We ran transition-state theory on optB88-vdW//r²SCAN+rVV10 (no better than guessing on published processes) on the initial uptake of MoOCl4 after the inhibitor butylphosphonic acid (100 Pa; a full layer wherever it stays) on clean molybdenum (110) versus OH-terminated amorphous SiO2 (4.1 OH/nm²) (precursor gas at 10 Pa) (remark: r2SCAN+rVV10 missed its lab check on sticking probabilities; first steps on ideal surfaces, not a film's selectivity; one patch of a glass that a learned potential made; the limits are for a further step that takes 1 s or no time; the slab has a lower form; this approach missed its lab check on selectivity; uptake on SiO2 is rough) and found that its minimum log10 ratio of the uptake rate on Mo(110) to that on SiO2 at 250 °C is -32.5 and its log10(uptake rate on Mo(110) / uptake rate on SiO2) at 250 °C, upper limit is 4.4.